Computed values

- bare RuAl(110), C atom (in C6H18N3Si; bonded to 3 H and N; one of 6 alike) of reacted SiH(NMe2)3 (split into C6H18N3Si (on Ru) and H (on Ru)), coverage 1.00 per nm²: RPBE ΔSCF on r2SCAN+rVV10 geometries (remark: its lab check passed, but had no case like this; other products may be lower; the hole is probably overscreened in this small cell; a charge-transfer final state, so the main line may lie higher) C 1s XPS peak position on a Fermi-referenced binding-energy scale calibrated with one measured line 285.91 eV
- a-Al₂O₃ with F coverage of 7.2 nm⁻², C atom (bonded to 3 H and N; one of 6 alike) of intact adsorbed SiH(NMe2)3, coverage 0.90 per nm²: HSE06 ΔSCF on r2SCAN+rVV10 geometries (remark: its lab check passed, but had no case like this; one small patch, and a learned potential made the glass; the surface is metastable, as it has a lower form) C 1s core ionization energy (relative to the vacuum level of the surface with no adsorbate, calibrated using one experimental peak) 292.11 eV
- Mo(110), with half a layer of O in threefold hollows (2×1), C atom (bonded to 2 H and 2 C; 1.7 Å above the adsorbate-free surface's top heavy atom) of intact adsorbed 3-hexyne, coverage 0.89 per nm²: r2SCAN ΔSCF on r2SCAN+rVV10 geometries (remark: its lab check passed, but had no case like this; a bond of the surface opens) C 1s XPS peak position on a Fermi-referenced binding-energy scale calibrated with one measured line 284.50 eV
- SiO₂ (amorphous, Si-CH₃ coverage 4.1 nm⁻²), surface C atom (bonded to 3 H, and to Cl of the adsorbate; 0.9 Å below the adsorbate-free surface's top heavy atom) beside reacted Cl2 (split into CH3Cl (with CH3 from the slab, with no bond to the surface) and Cl (on Si)), coverage 0.69 per nm²: HSE06 ΔSCF on r2SCAN+rVV10 geometries (remark: its lab check passed, but had no case like this; one small patch, and a learned potential made the glass; other products may be lower) C 1s core ionization energy (relative to the vacuum level of the surface with no adsorbate, calibrated using one experimental peak) 291.19 eV
- bare, unpassivated (1̄11) surface of the monoclinic polymorph of HfO₂, C atom (in C9H17HfN2; bonded to 3 H and N; one of 4 alike) of the adsorbed product of the step HfCp(NMe2)3 → Hf(C5H5)(NMe2)2* + NMe2*, coverage 0.76 per nm²: r2SCAN ΔSCF on r2SCAN+rVV10 geometries (remark: its lab check passed, but had no case like this; the product may have lower forms) C 1s core ionization energy (relative to the vacuum level of the surface with no adsorbate, calibrated using one experimental peak) 290.76 eV
- bare W(110), C atom (in CH3; bonded to 3 H, and to 3 W of the surface) of reacted AlMe2(OiPr) (split into C4H10AlO (on W) and CH3 (on W)), coverage 0.88 per nm²: r2SCAN ΔSCF on r2SCAN+rVV10 geometries (remark: its lab check passed, but had no case like this; other products may be lower) C 1s XPS peak position on a Fermi-referenced binding-energy scale calibrated with one measured line 284.40 eV
- gaseous tris(tert-butoxy)(hydroxy)silane (Si(OH)(OtBu)3), C atom (bonded to 3 H and C; one of 9 alike), isolated molecule: PBEsol ΔSCF on r2SCAN+rVV10 geometries C 1s CEBE (vs. vacuum, calibrated to one measured line) 290.20 eV, C 1s XPS peak shift in binding energy, referenced to C with 4 bonded H neighbours in CH₄ vapour -0.64 eV
- adsorbate-free Si(100) with buckled Si-Si dimers in a p(2×2) arrangement, C atom (in C2H5S; bonded to 3 H and C) of reacted EtSH (split into C2H5S (on Si) and H (on Si)), coverage 0.85 per nm²: r2SCAN ΔSCF on r2SCAN+rVV10 geometries (remark: its lab check passed, but had no case like this; other products may be lower) C 1s core ionization energy (relative to the vacuum level of the surface with no adsorbate, calibrated using one experimental peak) 290.07 eV
- uncovered (0001) face of cobalt, C atom (in C5O5W; bonded to O and W, and to 3 Co of the surface) of reacted W(CO)6 (split into C5O5W (on Co) and CO (on Co)), coverage 1.19 per nm²: RPBE ΔSCF on r2SCAN+rVV10 geometries (remark: its lab check passed, but had no case like this; other products may be lower) C 1s XPS peak position on a Fermi-referenced binding-energy scale calibrated with one measured line 285.21 eV
- uncovered (0001) face of ruthenium, C atom (in C2H6Si; bonded to 3 H and Si, and to Ru of the surface) of the adsorbed product of the step SiMe3* → SiMe2* + Me* (earlier: SiMe3(NMe2) dissociates at its bond to NMe2), coverage 0.99 per nm²: r2SCAN ΔSCF on r2SCAN+rVV10 geometries (remark: its lab check passed, but had no case like this; the product may have lower forms) C 1s XPS peak position on a Fermi-referenced binding-energy scale calibrated with one measured line 283.68 eV
- clean (110) surface of GaAs, C atom (bonded to O and 2 C; one of 2 alike) of intact adsorbed acetylacetone (enol), coverage 0.74 per nm²: HSE06 ΔSCF on r2SCAN+rVV10 geometries (remark: its lab check passed, but had no case like this; less sure, as electrons probably drifted into a level that the hole pulls down) C 1s core ionization energy (relative to the vacuum level of the surface with no adsorbate, calibrated using one experimental peak) 292.22 eV
- (2×2)-O_fcc/Ir(111) at θ_O = 0.25, C atom (bonded to H and 2 C, and to Ir of the surface) of intact adsorbed MgCp2, coverage 0.98 per nm²: r2SCAN ΔSCF on r2SCAN+rVV10 geometries (remark: its lab check passed, but had no case like this; partly dissociated, with a bond stretched by over 18%) C 1s XPS peak position on a Fermi-referenced binding-energy scale calibrated with one measured line 283.69 eV
- gaseous pentamethylcyclopentadiene (C5Me5H), C atom (bonded to 3 H and C; C-C 1.49 Å; the lower in binding energy of 2 such; one of 2 alike), isolated molecule: PBEsol ΔSCF on r2SCAN+rVV10 geometries C 1s CEBE (vs. vacuum, calibrated to one measured line) 290.35 eV, C 1s XPS peak shift in binding energy, referenced to C with 4 bonded H neighbours in CH₄ vapour -0.49 eV
- (0001) face of beta-Si₃N₄ bearing 6.0 NH₂ and 6.0 NH species per square nanometre, C atom (in C4H10Al; bonded to 2 H, C and Al; one of 2 alike) of the adsorbed product of the step N-H* + AlEt3 → N-AlEt2* + C2H6, coverage 0.67 per nm²: HSE06 ΔSCF on r2SCAN+rVV10 geometries (remark: its lab check passed, but had no case like this; the product may have lower forms) C 1s core ionization energy (relative to the vacuum level of the surface with no adsorbate, calibrated using one experimental peak) 286.85 eV
- clean NiSi(010) surface (indexed in Pnma with b as the shortest axis), C atom (bonded to 3 H and N; one of 6 alike) of intact adsorbed SiH(NMe2)3, coverage 0.89 per nm²: RPBE ΔSCF on r2SCAN+rVV10 geometries (remark: its lab check passed, but had no case like this; the thin slab distorts; the surface is metastable, as it has a lower form; at best metastable, as a reacted form is lower; the hole is probably overscreened in this small cell; a charge-transfer final state, so the main line may lie higher) C 1s XPS peak position on a Fermi-referenced binding-energy scale calibrated with one measured line 286.57 eV
- gaseous butane, C atom (bonded to 2 H and 2 C; one of 2 alike), isolated molecule: HSE06 ΔSCF on r2SCAN+rVV10 geometries C 1s CEBE (vs. vacuum, calibrated to one measured line) 290.51 eV, C 1s XPS peak shift in binding energy, referenced to C with 4 bonded H neighbours in CH₄ vapour -0.33 eV
- amorphous InGaZnO₄ with 6.9 OH groups/nm², C atom (in CH3O; bonded to 3 H and O) of reacted MeOH (split into CH3O (on Ga) and H (on O)), coverage 0.86 per nm²: HSE06 ΔSCF on r2SCAN+rVV10 geometries (remark: its lab check passed, but had no case like this; one small patch, and a learned potential made the glass; the surface is metastable, as it has a lower form; other products may be lower) C 1s core ionization energy (relative to the vacuum level of the surface with no adsorbate, calibrated using one experimental peak) 291.07 eV
- gaseous tetraethoxotitanium (Ti(OEt)4), C atom (bonded to 2 H, O and C; one of 4 alike), isolated molecule: PBEsol ΔSCF on r2SCAN+rVV10 geometries C 1s CEBE (vs. vacuum, calibrated to one measured line) 291.82 eV, C 1s XPS peak shift in binding energy, referenced to C with 4 bonded H neighbours in CH₄ vapour 0.98 eV
- gaseous propionic acid (EtCOOH), C atom (bonded to 2 H and 2 C), isolated molecule: r2SCAN ΔSCF on r2SCAN+rVV10 geometries C 1s CEBE (vs. vacuum, calibrated to one measured line) 291.43 eV, C 1s XPS peak shift in binding energy, referenced to C with 4 bonded H neighbours in CH₄ vapour 0.59 eV, C 1s BE shift, initial-state part (reference: C bonded to 4 H in gas-phase CH₄) 1.19 eV, final-state relaxation contribution to the C 1s chemical shift from carbon bonded to 4 hydrogen atoms in the free CH₄ molecule -0.60 eV